Simulation summary

At the ωB97X-D3(BJ) level, the product complex of the gas-phase ligand exchange Ti(N(CH3)2)4 + Si2H6 → TiH(N(CH3)2)3 + CH3N(CH3)SiH2SiH3 (singlet state) shows a Ti–N distance (bond broken in the reaction) of 2.21 angstrom, a Mayer bond order of the Ti–N bond broken in the reaction of 0.36, a Si–H distance (bond broken in the reaction) of 1.86 angstrom, a Mayer bond order of the Si–H bond broken in the reaction of 0.29, a d(Ti–H) for the bond formed by the reaction of 1.80 angstrom and a MBO of the Ti–H bond that forms in the reaction of 0.54.
At the B2GP-PLYP-D3(BJ)//ωB97X-D3(BJ) level, the gas-phase dissociative ionization e⁻ + GeH2(OMe)2 → GeH2(OMe)⁺ + OCH3 + 2 e⁻ (remark: not checked against measurements) shows an Eth (thermochemical, 0 K) of 11.13 eV.
According to r²SCAN+rVV10 with HSE06 band edges, Ga on Sb's site in rhombohedral Sb2Te3 in R-3m (remark: a further charge may be stable; a charge may not be stable; this method missed its lab check) has a lowest stable defect charge state of -2 e.
According to r²SCAN, Mo at the Σ11 (113)[1-10] symmetric tilt grain boundary in fcc Ir (1.17 solute atoms per nm²) (remark: this method missed its lab check; the solute's site lies off the boundary plane) has an E_seg at the most stable site (reference: most stable site in bulk Ir, negative = bound) of -0.04 eV.
At the PBE0-D3(BJ)/SMD//B3LYP-D4 with no outer waters level, the aqueous conversion of [Hf(C6H5O7)(OH)2(H2O)2]⁻ (capped octahedral, singlet, ligand bound by 1 alcohol O and 2 carboxyl O, protonated at carboxyl O) to [Hf(C6H6O7)(OH)3(H2O)]⁻ (octahedral, singlet, ligand bound by 1 alcohol O and 1 carboxyl O, protonated at carboxyl O ×2) (balanced by liquid water; ligand, in any protonation state: citrate) (remark: not checked against measurements) shows a standard free energy change ΔG° at 25 °C of 2.1 kJ mol⁻¹.
According to ωB97M-V/SMD//B3LYP-D4, aqueous Si-Ge scission with H2F3⁻ as the etching species (SiH2(GeH3)-GeH3 cluster for SiGe) (3 added explicit waters, c(etchant) = 1 mol/L, along the associative path) (remark: this method missed its lab check; ωB97M-V's barriers for Ge and SiGe are far above those from measured etch rates) has a gas-phase electronic energy component of the Gibbs free energy of activation at 25 °C of -9.1 kJ mol⁻¹, a continuum solvation contribution to ΔG‡ at 25 °C of 52.1 kJ mol⁻¹, a ZPE contribution to ΔG‡ at 25 °C of -7.4 kJ mol⁻¹, a thermal enthalpy contribution to ΔG‡ at 25 °C of 0.8 kJ mol⁻¹ and a -TΔS term in the Gibbs free energy barrier at 25 °C of 52.7 kJ mol⁻¹.
At the PBE0-D3(BJ)//ωB97X-D3(BJ) level, the gas-phase dissociative electron attachment e⁻ + HfCpBr2 → HfCpBr + Br⁻ (remark: not checked against measurements; a ground state's spin is unsure) shows an Eth (thermochemical, 0 K) of 1.35 eV.
According to optB88-vdW//rev-vdW-DF2, the conversion of adsorbed TaF5 and adsorbed SiH3 into adsorbed TaF4 and adsorbed SiH3F on Si-terminated TaSi2(10-12) (remark: this method puts whole depositions too far uphill) has a ΔE of reaction with adsorbates at infinite separation of -0.20 eV.
According to detailed balance with unit sticking on RPBE//rev-vdW-DF2, a TiCl4 adsorbate on γ-phase TiAl(110) with Al termination (remark: the same calculation in rev-vdW-DF2 missed its lab check on binding energies) has a log₁₀ of the desorption rate coefficient in s⁻¹ at 200 °C of 4.6, a log₁₀ of the desorption rate coefficient in s⁻¹ at 300 °C of 6.8 and a log₁₀ of the desorption rate coefficient in s⁻¹ at 400 °C of 8.3.
At the rev-vdW-DF2//r²SCAN+rVV10 level, the reaction Ru(chd)(CO)3 → Ru(chd)(CO)2* + CO* (Ru(chd)(CO)3 = tricarbonyl(1,3-cyclohexadiene)ruthenium) at a full inhibitor layer of pyridine (bound by pyridine → pyridine*; 2.5 per nm²), less one molecule per cell, on bare Ru(0001) (1.57 nm² cell) (remark: not checked against measurements; from a constrained structure, not a true saddle; other bonds change too) shows an ETS − E(separated reactants) of -3.44 eV and a shift of the transition-state energy by the inhibitor, inhibited less uninhibited surface, each at its best site of -0.01 eV.
According to transition-state theory on HSE06-D3(BJ)//r²SCAN+rVV10, the reaction [C2H3O2]* + MoOF4 → F* + [C2H3O2]MoOF3 at a full inhibitor layer of acetic acid (bound by AcOH + NH2* → C2H3O2* + NH3; 4.3 per nm²) on amorphous Si3N4 with 4.3 NH2 and 4.3 NH per nm² (1.16 nm² cell, gas at 10 Pa) (remark: not checked against measurements; a higher saddle may lie on the way; an unconfirmed saddle; its edge-sharing tetrahedra may be unusually reactive; its electronic state is in doubt; one patch of a glass that a learned potential made; the by-product is still bonded; the slab has a lower form; with estimated vibrations) has a log10 of the net rate per site in s⁻¹ at 250 °C, ignoring competing reactions of -9.4, a log10 of the net rate per site in s⁻¹ at 400 °C, ignoring competing reactions of -7.0 and a log10 of the net rate per site in s⁻¹ at 550 °C, ignoring competing reactions of -5.4.
At the HSE06 on r²SCAN geometries level, an O atom (bonded to 1 In and 2 Ga; 3.19 Å from the defect) at interstitial H (charge -1; as H on metal; nearest metals In at 1.8 Å, Ga at 2.1 Å, In at 2.3 Å, Ga at 3.3 Å and In at 3.4 Å) in amorphous In-Ga oxide (In:Ga = 1:1) (remark: such values missed their lab check; a learned potential made the glass; usually not the lowest form at this charge) shows a C_Q(¹⁷O) of 5.40 MHz.
According to LDA, wz-GaN with a cation-site Sc concentration of 16.7% ((0001) layer under equibiaxial strain of -1%, one Ga40Sc8N48 special quasi-random cell, domain-wall-free polarity inversion through the h-BN-like layered structure) (remark: not checked against measurements) has an activation barrier for ferroelectric switching of 504.1 meV per formula unit and an energy offset of the reversed-polarization state from the starting state, without dopant migration of 0.4 meV per formula unit.
At the RPBE-D3//r²SCAN+rVV10 level, pyrrole adsorbed on a free monolayer of MoS2 (associative (non-dissociative) adsorption at 0.72 nm⁻²) (remark: not checked against measurements) shows an Ead (negative values indicate attraction to the surface) of -0.49 eV.
According to HSE06, the vacancy–vacancy complex (VGe–VSi) in zinc-blende Si0.5Ge0.5 (an ordered alloy, charge -3, spin 1/2, about C1 symmetry, nucleus: Si with 3 Ge at 2.41 to 2.51 Å, 5.55 Å from the atom with the most spin) (remark: sensitive to the k-mesh; rough, as it's sensitive to the k-mesh; the isotropic part lacks core polarization) has a ²⁹Si A-tensor principal component of least magnitude of 57.3 MHz, a ²⁹Si principal hyperfine coupling constant (intermediate in magnitude) of 57.8 MHz and a silicon-29 hyperfine interaction along the principal axis of strongest coupling of 63.3 MHz.
At the r²SCAN + Boltzmann transport with a constant mean free path level, trigonal Al2SrSi2 in No. 164 (r2SCAN-relaxed structure) (remark: this method missed its lab check; the mean Hall coefficient's sign depends on the scattering that is assumed; the bands' parts of the mean Hall coefficient nearly cancel, so unequal scattering could change even its sign; so anisotropic that a polycrystal's value can lie far from the mean) shows a low-field Hall coefficient R0 for H ∥ a at T = 295 K of -37.3 ×10⁻¹⁰ m³/C, an initial slope dρ_H/dB of the ordinary Hall resistivity at 295 K for B ∥ c (negative if electron-like) of -28.4 ×10⁻¹⁰ m³/C and a low-field ordinary Hall constant at 295 K, averaged over field directions (positive if hole-like) of -34.3 ×10⁻¹⁰ m³/C.